Q: What does GGA-PBEsol give for SrAg3Ga2 (space group P6/mmm)?
A: The minimum optical phonon frequency ω_min at the Γ point (imaginary modes negative) is 60.28 cm⁻¹.

Task: estimate the rVV10 result for CH6F6N3As (space group R-3m) (at 4.5 GPa).
Answer: minimum optical phonon frequency ω_min at the Γ point (imaginary modes negative) 84.90 cm⁻¹

Task: estimate the r2SCAN meta-GGA result for L12 LaSn3 (space group Pm-3m).
Answer: minimum optical phonon frequency ω_min at the Γ point (imaginary modes negative) 39.76 cm⁻¹

Task: estimate the GGA-PBEsol result for Cu5Co (space group P2/m, #10).
Answer: minimum optical phonon frequency ω_min at the Γ point (imaginary modes negative) 105.2 cm⁻¹

Q: What does Stillinger-Weber (force field) give for Hg4SSeTe2 (space group I-4, #82)?
A: The minimum optical phonon frequency ω_min at the Γ point (imaginary modes negative) is 55.24 cm⁻¹.

Q: What does GGA-PBEsol give for IrGe (space group P21/c)?
A: The minimum optical phonon frequency ω_min at the Γ point (imaginary modes negative) is 82.22 cm⁻¹.

Q: What does r2SCAN meta-GGA give for FeRuCaP2 (space group I-4m2, #119)?
A: The minimum optical phonon frequency ω_min at the Γ point (imaginary modes negative) is 173.4 cm⁻¹.

Q: What does PET-OMAD-S (machine-learned potential) give for Ta4Zr4SiGe3 (space group Pm, #6)?
A: The minimum optical phonon frequency ω_min at the Γ point (imaginary modes negative) is 87.31 cm⁻¹.

Task: estimate the PET-MAD-S 1.6 (machine-learned potential) result for GaCuBr4 (space group I-4, #82).
Answer: minimum optical phonon frequency ω_min at the Γ point (imaginary modes negative) 49.38 cm⁻¹

Task: estimate the HSE06+D3 result for Si2H2Cl4 (space group P21/c, #14) (at 4 gigapascals).
Answer: minimum optical phonon frequency ω_min at the Γ point (imaginary modes negative) 51.75 cm⁻¹

Task: estimate the PET-OMat-S (machine-learned potential) result for Fe3CoPdCu (space group P3m1).
Answer: minimum optical phonon frequency ω_min at the Γ point (imaginary modes negative) 112.7 cm⁻¹

Q: What does CHGNet 0.3.0 (machine-learned potential) give for Sn2Gd2O7 (space group C2/m, #12)?
A: The minimum optical phonon frequency ω_min at the Γ point (imaginary modes negative) is 76.98 cm⁻¹.